Simulation summary

According to optB86b-vdW on r²SCAN geometries, Li on Hf's site in HfB2 (P6/mmm) (rich limits set by the pure elements or spontaneous vacancies, ignoring other compounds) (remark: not checked against measurements; may not be converged with the cell's size) has a solution energy (Hf-rich, Li from bulk Li) of 2.64 eV and a solution energy (B-rich, Li from bulk Li) of -0.48 eV.
According to PBEsol on rescaled r²SCAN geometries, Bᵢ in ScAl (#221) (lowest-energy site, B coordinated by 2 Al and 4 Sc, referenced to α-rhombohedral B) (remark: not checked against measurements) has a solution energy (without zero-point energy) of 1.10 eV.
According to RPBE on rescaled r²SCAN geometries, C trapped at a vacancy of O in RuO2 (P42/mnm) (C next to 3 Ru, including the vacancy's formation, C taken from CH4 with release of H2, removed O referred to the pure element) (remark: not checked against measurements; run without spin, though r2SCAN would give the crystal moments) has a solution energy (without zero-point energy) of 4.62 eV and a solution energy (with zero-point energy from r2SCAN) of 4.07 eV.
At the r2SCAN meta-GGA level, Pt_Zr in zirconium (#194) (remark: not checked against measurements) shows a solution energy (against bulk Pt) of -1.24 eV.